DFT results

At the hybrid DFT (HSE06) level, yttrium and germanium co-doped monoclinic Hf0.5Zr0.5O2 (P21/c) on 6.25% and 3.12% of cation sites respectively, with 1.56% of O sites vacant for charge compensation (fully relaxed, single Zr15Hf14Y2GeO63 SQS) (remark: not checked against measurements) shows a mean optical permittivity of 4.29.

According to hybrid DFT (HSE06), the tetragonal P42/nmc phase of HfO2 with 12.5% Si on cation sites, the dopants filling neighbouring cation planes one after another, planes normal to the polar phase's b axis (Hf28Si4O64 cell at its equilibrium lattice parameters) (remark: not checked against measurements) has a mean optical permittivity of 4.34.

According to r²SCAN+rVV10, tetragonal (P42/nmc) HfO2 with Y on 12.5% of the cation sites and compensating vacancies on 3.12% of the O sites (clamped to the polar phase's (111) plane at +2% biaxial strain, in its own lowest orientation, one quasi-random Hf28Y4O62 cell) (remark: not checked against measurements; the tetragonal cell is distorted, and is tetragonal only on average) has a mean optical permittivity of 4.60.

According to r²SCAN+rVV10, monoclinic ZrO2, space group P21/c, with Sc on 6.25% and Mo on 3.12% of cation sites (fully relaxed, single Zr29Sc2MoO64 SQS) (remark: not checked against measurements) has a mean optical permittivity of 4.99.

According to DFT-PBEsol, Ce-doped t-Hf0.5Zr0.5O2 (P42/nmc, 6.25% Ce on cation sites) (in-plane lattice fixed to the polar phase's (111) plane at -2% biaxial strain, most stable orientation of this phase, one Hf15Zr15Ce2O64 special quasirandom structure) (remark: not checked against measurements; the tetragonal cell is distorted, and is tetragonal only on average) has a mean optical permittivity of 5.35.

At the hybrid DFT (HSE06) level, Si-doped t-HfO2 (P42/nmc) with 3.12% cation substitution and 3.12% of O sites vacant, the vacancies left uncompensated (fully relaxed, single Hf31SiO62 SQS) (remark: not checked against measurements; the tetragonal cell is distorted, and is tetragonal only on average; the cell is held, and may deform if free) shows a mean optical permittivity of 4.65.

According to DFT (LDA), Dy-doped tetragonal (P42/nmc) ZrO2 with Dy on 18.8% of cation sites and compensating vacancies on 4.69% of O sites (fully relaxed, single Zr26Dy6O61 SQS) (remark: not checked against measurements; the tetragonal cell is distorted, and is tetragonal only on average; nearer to cubic than to tetragonal) has a mean optical permittivity of 5.33.

At the DFT (LDA) level, tetragonal (P42/nmc) HfO2 with Gd on 3.12% of the cation sites and Nb on 3.12% of the cation sites (stress-free, one quasi-random Hf30GdNbO64 cell) (remark: not checked against measurements) shows a mean optical permittivity of 5.26.

According to r²SCAN+rVV10, monoclinic (P21/c) HfO2 with La on 6.25% of the cation sites, Y on 6.25% of the cation sites and compensating vacancies on 3.12% of the O sites (stress-free, one quasi-random Hf28La2Y2O62 cell) (remark: not checked against measurements) has a mean optical permittivity of 4.52.

According to DFT-PBEsol, La-doped tetragonal (P42/nmc) ZrO2 with La on 6.25% of cation sites and compensating vacancies on 1.56% of O sites (in-plane lattice fixed to the polar phase's (111) plane at -3% biaxial strain, most stable orientation of this phase, one Zr30La2O63 special quasirandom structure) (remark: not checked against measurements; the tetragonal cell is distorted, and is tetragonal only on average) has a mean optical permittivity of 5.29.

According to hybrid DFT (HSE06), Mn-doped tetragonal (P42/nmc) HfO2 with Mn on 6.25% of cation sites and compensating vacancies on 3.12% of O sites (fully relaxed, single Hf30Mn2O62 SQS) (remark: not checked against measurements; the tetragonal cell is distorted, and is tetragonal only on average) has a mean optical permittivity of 4.37.

At the DFT (LDA) level, tetragonal (P42/nmc) HfO2 with Ca on 6.25% of the cation sites and compensating vacancies on 3.12% of the O sites (clamped to the polar phase's (111) plane at +2% biaxial strain, in its own lowest orientation, one quasi-random Hf30Ca2O62 cell) (remark: not checked against measurements; the tetragonal cell is distorted, and is tetragonal only on average) shows a mean optical permittivity of 5.04.

At the DFT-PBEsol level, Ga-doped tetragonal (P42/nmc) Hf0.5Zr0.5O2 with Ga on 6.25% of cation sites and compensating vacancies on 1.56% of O sites (in-plane lattice fixed to the polar phase's (111) plane at 0% biaxial strain, most stable orientation of this phase, one Hf15Zr15Ga2O63 special quasirandom structure) (remark: not checked against measurements; the tetragonal cell is distorted, and is tetragonal only on average) shows a mean optical permittivity of 5.28.

At the DFT (r2SCAN) level, titanium-doped HfO2, monoclinic P21/c polymorph, 25% cation-site doping (fully relaxed, single Hf24Ti8O64 SQS) (remark: not checked against measurements) shows a mean optical permittivity of 5.04.

According to r²SCAN+rVV10, tetragonal (P42/nmc) ZrO2 with La on 12.5% of the cation sites and compensating vacancies on 3.12% of the O sites, with the dopants clustered on neighbouring sites (Zr28La4O62 cell at its equilibrium lattice parameters) (remark: not checked against measurements; the tetragonal cell is distorted, and is tetragonal only on average; the atoms moved further after the cell was relaxed, which leaves some stress) has a mean optical permittivity of 4.96.

According to DFT (LDA), orthorhombic Pca2_1 HfO2 with Y and Si on 6.25% and 3.12% of the cation sites and compensating V_O on 1.56% of the O sites (fully relaxed, single Hf29Y2SiO63 SQS) (remark: not checked against measurements) has a mean optical permittivity of 5.03.

At the r²SCAN+rVV10 level, HfO2:Co (9.38 cat%) in the monoclinic P21/c phase with compensating V_O on 4.69% of sites (fully relaxed, single Hf29Co3O61 SQS) (remark: not checked against measurements) shows a mean optical permittivity of 4.54.

According to DFT-PBEsol, Sc-doped tetragonal (P42/nmc) ZrO2 with Sc on 6.25% of cation sites and compensating vacancies on 1.56% of O sites (in-plane lattice fixed to the polar phase's (111) plane at 0% biaxial strain, most stable orientation of this phase, one Zr30Sc2O63 special quasirandom structure) (remark: not checked against measurements) has a mean optical permittivity of 5.53.

At the DFT (r2SCAN) level, lanthanum and gallium co-doped monoclinic Hf0.5Zr0.5O2 (P21/c) on 6.25% and 6.25% of cation sites respectively, with 3.12% of O sites vacant for charge compensation (fully relaxed, single Hf14Zr14La2Ga2O62 SQS) (remark: not checked against measurements) shows a mean optical permittivity of 4.62.

At the r²SCAN+rVV10 level, Hf0.5Zr0.5O2:Ni (6.25 cat%) in the monoclinic P21/c phase with compensating V_O on 3.12% of sites (fully relaxed, single Hf15Zr15Ni2O62 SQS) (remark: not checked against measurements) shows a mean optical permittivity of 4.69.

According to r²SCAN+rVV10, tetragonal (P42/nmc) ZrO2 with Cd on 9.38% of the cation sites and compensating vacancies on 4.69% of the O sites (stress-free, one quasi-random Zr29Cd3O61 cell) (remark: not checked against measurements; the tetragonal cell is distorted, and is tetragonal only on average) has a mean optical permittivity of 5.01.

According to DFT (LDA), Zn-doped tetragonal (P42/nmc) HfO2 with Zn on 9.38% of cation sites and compensating vacancies on 4.69% of O sites (fully relaxed, single Hf29Zn3O61 SQS) (remark: not checked against measurements; the tetragonal cell is distorted, and is tetragonal only on average) has a mean optical permittivity of 5.05.

According to DFT-PBEsol, polar Pca2₁ Hf0.5Zr0.5O2 containing La on 18.8% of cation sites together with compensating O-site vacancies on 4.69% of O sites (fully relaxed, single Hf13Zr13La6O61 SQS) (remark: not checked against measurements) has a mean optical permittivity of 5.18.

According to DFT-PBEsol, tetragonal ZrO2:Y,Ta (P42/nmc, 12.5% Y and 12.5% Ta relative to all cations) (fully relaxed, single Zr24Y4Ta4O64 SQS) (remark: not checked against measurements) has a mean optical permittivity of 5.47.